* pristine monoclinic HfO$_2$(001), surface Hf atom (bonded to 4 O, and to O of the adsorbate; 0.9 Å below the adsorbate-free surface's top heavy atom) beside reacted HCOOH (split into CHO2 (on Hf) and H (on O)), 0.95 nm⁻² coverage: r2SCAN ΔSCF on r2SCAN+rVV10 geometries (remark: its lab check passed, but had no case like this; the surface is metastable, as it has a lower form; other products may be lower; less sure for a transition metal in a compound) XPS chemical shift of Hf 4f7/2 from the substrate component 0.13 eV, Hf 4f7/2 core-level shift excluding final-state screening, relative to the same line of the substrate -0.15 eV, final-state contribution to the Hf 4f7/2 core-level shift relative to the substrate peak 0.28 eV